Calculated properties

Compound & Space group & Theory & Result \\
\hline
rhombohedral Mg3V2O8 & R-3m, no. 166 & DFT (r2SCAN) & m_e* (∥ ab) 9.6 m0; electron effective mass along [001] 5.8 m0 \\
triclinic KMnBr5 & P-1, no. 2 & r²SCAN+U+rVV10 & electron effective mass m_e* at 3° from c 0.99 m0; effective mass of electrons (5° from the normal to the a–c plane) 2.4 m0; electron effective mass at 17° from the a axis 19 m0 \\
trigonal BaCaAg2As2 & P-3m1, no. 164 & r²SCAN+rVV10 & m_e* (∥ ab) 0.25 m0; electron effective mass along [001] 1.4 m0 \\
Ac3Nb2N5S2 & I4/mmm & DFT (r2SCAN) & m_e* (∥ ab) 0.11 m0 \\